[CCSD(T)//ωB97X-D3(BJ)] gaseous InClI2, name: chlorodiiodoindium (remark: not checked against measurements): vertical ionization energy = 9.85 eV, adiabatic ionization energy = 9.57 eV, adiabatic electron affinity = 2.40 eV
[hybrid DFT (HSE06)] nitrogen-on-oxygen substitutional defect in amorphous indium-gallium-zinc oxide (In:Ga:Zn molar ratio of 2:1:2), at an O site originally bonded to Ga at 1.78 Å, Ga at 1.91 Å, In at 2.15 Å (remark: a learned potential made the glass; not checked against measurements, and a related check on crystals missed; one site in one model): transition level above valence band (+1/-1) = 1.97 eV